Computed values

Calculations on the gas-phase dissociative electron attachment e⁻ + IrCp(CO)(PF3) → IrCp(CO)⁻ + PF3 with r²SCAN-D4//ωB97X-D3(BJ) (remark: not checked against measurements) yield a minimum energy thermochemically required for the reaction at 0 K of 1.39 eV. Calculations on the electron-induced heterolytic cleavage SnF2I → SnF2⁺ + I⁻ in the gas phase with PBE0-D3(BJ)//ωB97X-D3(BJ) (remark: not checked against measurements) yield a minimum energy thermochemically required for the reaction at 0 K of 8.65 eV.